Q: What does HSE06 give for F on O's site next to Si on Hf's site in HfSiO4 [I41/amd] (charge +2, spin 1/2, about C1 symmetry, nucleus: Hf with 8 O at 2.05 to 2.56 Å, 2.15 Å from the atom with the most spin) (remark: the isotropic part lacks core polarization)?
A: The ¹⁷⁷Hf HFC principal value Aii (lowest in magnitude) is -14.9 MHz, the ¹⁷⁷Hf principal hyperfine coupling constant (middle by magnitude) is -16.0 MHz and the largest-magnitude principal value of the ¹⁷⁷Hf hyperfine tensor is -16.7 MHz.

Q: What does r2SCAN give for Nb on Zr's site next to Sr on Zr's site in monoclinic ZrO2 [P21/c] (charge -1) (remark: such values missed their lab check, which had only other elements)?
A: The initial-state ΔBE(Zr 3d) vs. defect-free crystal (single atom at r = 2.8 Å from defect center) is -0.10 eV.

Q: What does r2SCAN+rVV10//rev-vdW-DF2 give for H loss from cyclo[C(O)CCHCHCHCH]* to the surface, giving cyclo[C(O)CCCHCHCH]* + H*, on Ir(100) (remark: not checked against measurements)?
A: The energy of reaction with all species adsorbed separately is -0.07 eV.

Q: What does DD-r2SCAN give for a hydrogen–aluminum defect pair (H_i–Al_Zr) in ordered Hf0.5Zr0.5O2 [Pc, no. 7] (μ_tot(q = +1) = 1 μB, μ_tot(q = 0) = 0 μB) (remark: the same atoms are lower as another defect; such values missed their lab check)?
A: The effective phonon energy ħΩ in charge state +1, along the +1/0 configuration coordinate is 31 meV, the Franck–Condon shift dFC in charge state 0, from the geometry of charge state +1 is 1.48 eV, the S (q = 0, from the q = +1 geometry) is 38, the effective phonon energy ħΩ in charge state 0, along the +1/0 configuration coordinate is 34 meV and the PL FWHM (0 K, electron capture, initial charge +1) is 0.58 eV.

Task: estimate the HSE06 ΔSCF on r2SCAN+rVV10 geometries result for a surface Ga atom (bonded to 3 As, and to C of the adsorbate; 0.3 Å below the adsorbate-free surface's top heavy atom) beside intact adsorbed MgCp2 on bare GaAs(110) (coverage 0.74 per nm²) (remark: its lab check passed, but had no case like this; partly dissociated, with a bond stretched by over 18%).
Answer: EB(Ga 2p3/2) − EB(substrate Ga 2p3/2) -0.07 eV

Q: What does PBEsol (partly with r2SCAN force constants) + T-matrix and Boltzmann transport give for interstitial Cu in alpha-Al2O3 [R-3c] (charge +2, 1 unpaired electron, no free-carrier scattering, averaged over directions) (remark: the same calculation in r2SCAN missed its lab check on dopants that give free carriers; the defect's scattering is probably a little low; leaves out scattering by the defect's spin or reorientation; sensitive to a small gap between the defect's levels)?
A: The defect density threshold for 10% suppression of κph at room temperature is 2e+19 cm⁻³ and the defect density threshold for 50% suppression of κph at room temperature is 3e+20 cm⁻³.

Q: What does r2SCAN give for a Ga atom (neighbours O at 1.79, 1.84, 1.88 and 1.89 Å; nearest metal Ga at 2.96 Å; 1.93 Å from the defect) at an O vacancy (charge +2; the missing O was bonded to 1 In and 2 Ga; nearest metals Ga at 1.9 Å, Ga at 2.3 Å, In at 2.5 Å, In at 3.0 Å and Ga at 3.2 Å) in amorphous In-Ga-Zn oxide (In:Ga:Zn = 2:3:1) (remark: such values missed their lab check; a learned potential made the glass)?
A: The gallium-71 quadrupolar coupling C_Q is 19.6 MHz and the electric-field-gradient (EFG) asymmetry η is 0.41.

Q: What does PBEsol on HSE06 geometries give for a chromium–indium defect pair (Cr_i–In_Si) in Si-I (charge 0, spin 5/2, about C3v symmetry, nucleus: Si with 3 Si at 2.33 to 2.37 Å, 1 In at 2.60 Å and 1 Cr at 2.81 Å, 2.81 Å from the atom with the most spin, mean of 3 alike) (remark: the isotropic part lacks core polarization)?
A: The ²⁹Si isotropic hf coupling (Axx + Ayy + Azz)/3 is 0.46 MHz and the A_dip(²⁹Si) (A∥ = A_iso + 2A_dip) is -1.72 MHz.

Task: estimate the LC-ωPBE-D3(BJ)/SMD//B3LYP-D4 result for H3PO4 attack on an AlCl2(H2O)-OAl(OH)2(H2O) cluster representing Al2O3 with Al–O bond rupture in aqueous medium (extra explicit waters: 3, etchant: 1 M, path: new group binds to the metal first) (remark: this method missed its lab check; the change with temperature is unreliable; the metal has fewer neighbors than in many solids, so may react far more easily than its film; the metal may hold too few waters; ωB97M-V's barriers on metals are below measured ones; forms with a further bridge, which can be much lower, were left out).
Answer: log₁₀(k_TST/s⁻¹) per bond (80 °C, [etchant] = 1 M) 7.9 and log₁₀(k_TST/s⁻¹) per bond (160 °C, [etchant] = 1 M) 8.7

Q: What does r2SCAN+rVV10 give for the etch step Cl2(g) → 2 Cl (each on 4 Ni) (Cl2 breaking its Cl-Cl bond) on clean Ni(100) (0.96 nm² supercell) (remark: not checked against measurements; no saddle was found)?
A: The transition-state energy relative to the initial state of the path is 0.00 eV.

Q: What does r2SCAN ΔSCF on r2SCAN+rVV10 geometries give for an N atom (bonded to N) of intact adsorbed N2O on hydroxylated m-HfO2(001) slab with 7.6 bridge-bonded OH per nm² of surface (surface concentration Γ = 0.95 nm⁻²) (remark: its lab check passed, but had no case like this; less sure, as electrons probably drifted into a level that the hole pulls down)?
A: The N 1s binding energy (referenced to the vacuum level of the adsorbate-free surface, calibrated to one measured line) is 407.34 eV.

Q: What does HSE06 give for chromium incorporated on the gallium sublattice (CrGa) in ordered Ga0.75Al0.25P [P-43m, no. 215] (alloy with an ordered atomic arrangement) (remark: a charge may not be stable; this method missed its lab check)?
A: The lowest charge state that is stable is -2 e.

Q: What does r2SCAN+rVV10 give for the layered Ruddlesden-Popper perovskite Ba5Ti4O13 (stress-free, space group Fmm2, the ideal Ruddlesden-Popper cell's axes a ≤ b) (remark: not checked against measurements)?
A: The average polar displacement of Ti along a is 0.108 Å, the average Ti polar off-centering along b is 0.108 Å and the average Ti polar off-centering along c is 0.000 Å.

Task: estimate the HSE06 on r2SCAN geometries result for an H atom (neighbours In at 1.86 Å (which has 5 O), In at 1.93 Å (5 O); nearest O at 2.47 and 2.51 Å) at an O vacancy with one H 3.3 Å away (charge 0; as H on metal; the missing O was bonded to 3 In; the metals nearest to the vacant site are In at 1.6 Å, In at 2.1 Å, In at 2.4 Å, In at 3.1 Å and In at 3.8 Å) in amorphous In2O3 (remark: not checked against measurements; a learned potential made the glass; this form is never the stable one in HSE06).
Answer: isotropic hyperfine coupling a_iso(¹H) 10.1 MHz, weakest principal hyperfine coupling to the hydrogen-1 nucleus 9.1 MHz, A_mid(¹H) (hyperfine principal value of intermediate magnitude) 9.4 MHz and largest-magnitude eigenvalue of the ¹H hyperfine matrix 12.0 MHz

Q: What does PBEsol give for diffusion of Al along the fcc Rh Σ5 (210)[001] symmetric tilt GB (remark: the same calculation in r2SCAN missed its lab check)?
A: The Q ∥ [001] (incl. any defect formation) is 1.91 eV, the Q ∥ [1-20] (incl. any defect formation) is 2.47 eV, the activation energy difference relative to bulk diffusion, along the easiest direction is -1.90 eV and the activation energy of the triple product sδD_gb minus that of bulk diffusion (easiest direction) is -2.25 eV.

Task: estimate the r2SCAN on HSE06 geometries result for a nitrogen–fluorine defect pair (NO–FO) in cassiterite (SnO2) (charge +1, spin 1/2, about C2v symmetry, nucleus: Sn with 5 O at 2.03 to 2.07 Å and 1 N at 2.15 Å, 2.15 Å from the atom with the most spin).
Answer: spin density integrated over the atom's Voronoi cell -0.006 electrons

Q: What does r2SCAN+rVV10 give for an O atom (bonded to Mo) of intact adsorbed MoO2Cl2 on clean Pt(111) (surface concentration Γ = 0.94 nm⁻²) (remark: partly dissociated, with a bond stretched by over 18%)?
A: The internuclear distance of the oxygen-molybdenum bond is 1.68 Å and the perpendicular height above the outermost heavy atom of the adsorbate-free substrate is 3.6 Å.

Q: What does RPBE on r2SCAN geometries give for vacancy-assisted scandium migration in TiSi2 [Cmcm, no. 63] (Ti-site substitution plus Ti vacancy, a < c < b cell convention) (remark: not checked against measurements)?
A: The solute–vacancy binding energy (positive = attractive) is 0.03 eV.

Task: estimate the r2SCAN+rVV10 result for a single bismuth atom on the (100) face of tantalum (remark: this method missed its lab check on barriers).
Answer: activation energy for adatom hopping along the easiest direction 1.766 eV

Q: What does PBEsol give for a monolayer of NbOF2 isostructural with NbOI2 (undistorted form, lattice and atoms fully relaxed) (remark: not checked against measurements)?
A: The E_rel (reference: polar structure) is 6.4 meV per 8-atom cell.

Task: estimate the PBEsol result for tetragonal (P42/nmc) HfO2 with Nd on 6.25% of the cation sites and compensating vacancies on 1.56% of the O sites (clamped to the polar phase's (111) plane at 0% biaxial strain, in its own lowest orientation, one quasi-random Hf30Nd2O63 cell) (remark: the same calculation in r2SCAN+rVV10 missed its lab check; the tetragonal cell is distorted, and is tetragonal only on average).
Answer: ΔE relative to the polar Pca2_1 film 26.7 meV per formula unit

Q: What does optB88-vdW//rev-vdW-DF2 give for the surface reaction SiH4* → SiH3* + H* over NiSi(111) (Ni/Si termination) at an iPr-amd coverage of 1.3 per nm² (1.54 nm² cell, iPr-amd: N,N'-diisopropylacetamidinate) (remark: not checked against measurements; an adsorbed state may be short-lived)?
A: The energy of reaction with all species adsorbed separately is -0.95 eV.

Task: estimate the DD-RSH-CAM result for bismuth incorporated on the sulfur sublattice (BiS) in 3R-MoS2 [R3m, no. 160] (at the 3a Wyckoff position with 3 Mo nearest neighbours, average distance 2.40 Å) (remark: this method missed its lab check).
Answer: highest stable charge state 0.00 e and lowest charge state that is stable -1 e

Task: estimate the RPBE on rescaled r2SCAN geometries result for the defect pair of interstitial nitrogen and off-center chlorine substituting for ruthenium in Ru [P63/mmc, no. 194] (96-site supercell, Cl–N distance 3.52 Å, no shared host neighbors, Cl coordinated by 3 Ru and N by 6 Ru) (remark: not checked against measurements; may include binding to the vacancy beside Cl; the interaction reaches far, so further shells and periodic images may matter).
Answer: binding energy (positive for attraction) 0.275 eV

Task: estimate the DD-PBE0 on HSE06 geometries result for a magnesium–boron defect pair (MgC–BC) in diamond (C) (charge +1, spin 1, about C3v symmetry, nucleus: Mg with 1 B at 1.87 Å and 11 C at 1.92 to 2.57 Å, part of the defect, 1.92 Å from the atom with the most spin) (remark: the isotropic part lacks core polarization).
Answer: A_iso(²⁵Mg) 17.3 MHz and axial component b of the ²⁵Mg hyperfine tensor (A∥ = A_iso + 2b) 2.44 MHz

Q: What does B3LYP-D4/C-PCM give for TS1 for H3O⁺ acid hydrolysis of the Si-O bond in SiF3-OSi(OH)3, a SiO2 cluster model, in water (4 further explicit waters, etchant at 1 mol/L, associative path; at this point: Si-O forms)?
A: The interatomic distance r(Si-O) for the bond to the departing group is 1.597 Å, the imaginary frequency (absolute value) is 144 1/cm, the Si-O distance (forming bond) is 2.159 Å and the bond angle between the attacking and departing groups is 84 °.

Q: What does r2SCAN with half a core hole give for an O atom (neighbours Ga at 1.83 Å (which has 4 O), Zn at 1.98 Å (5 O), Zn at 2.02 Å (4 O), In at 2.24 Å (6 O); 2.24 Å from the defect) at an O vacancy (charge +2; the missing O was bonded to 2 Ga and 2 Zn; nearest metals Ga at 2.1 Å, Zn at 2.2 Å, Zn at 2.3 Å, Ga at 2.4 Å and In at 3.4 Å) in a-InGaZnO4 obtained at a quenching rate of 3 K ps⁻¹ (remark: such values missed their lab check; a learned potential made the glass)?
A: The O K-edge NEXAFS onset shift referenced to the same atom without the defect is -0.37 eV and the O K-edge absorption centroid shift relative to the same atom without the defect is -0.39 eV.

Q: What does r2SCAN give for Ta on Mo's site in MoC [P-6m2]?
A: The Ta Bader charge is 1.82 e, the local magnetic moment on Ta is 0 μB, the defect relaxation volume is 2.1 Å3, the shortest Ta-C interatomic distance is 2.22 Å and the shortest Ta-Mo interatomic distance is 2.82 Å.

Task: estimate the r2SCAN+rVV10 result for a 6-atom Rh cluster on bare RuO2(110) (lowest form found, unreacted with the surface) (remark: this method missed its lab check; the intact adatom is only metastable; the slab's magnetism may be an artefact).
Answer: cluster binding energy per atom vs. separated adatoms on the surface (positive = bound) 1.12 eV and detachment energy of one atom to an isolated adatom 0.89 eV

Task: estimate the rev-vdW-DF2 result for cyclo[C(CH)CCCHCH](ads) → CHC(C)CHCHC(ads) on the Al-terminated (10-11) surface of Ni2Al3 (remark: this method missed its lab check; the saddle has no imaginary mode on a rigid slab; the barrier may be too low, as DFT didn't follow the whole path).
Answer: activation energy (Ea) relative to the adsorbed reactant state 1.26 eV

Task: estimate the rev-vdW-DF2//r2SCAN+rVV10 result for the removal of one surface atom as InCl3(g) on bare In0.5Ga0.5As(110) following chlorine adsorption, 8.2 × 10¹⁴ cm⁻² Cl added (1.46 nm² supercell) (remark: not checked against measurements; a rebuilt layer, which a real surface needn't reach; an upper bound; the alloy is an ordered stand-in).
Answer: lowest-energy removal cost among the sites examined, any ligands taken off the surface 2.03 eV

Task: estimate the PBE0-D3(BJ) on r2SCAN+rVV10 geometries result for the reaction Si-H + NH3 → Si-NH2 + H2 of one molecule with one Si-H bond in hydrogenated amorphous silicon, with 10% H (modelled as H12Si108) (at one 1.5 Å bond picked for a low transition state, with the attacked Si bonded to H at 1.50, Si at 2.32, Si at 2.36 and Si at 2.37 Å, and the leaving H to 1 Si) (remark: a learned potential made the glass; the highest of 2 saddles).
Answer: calculated Eg(Γ) at the transition state 2.05 eV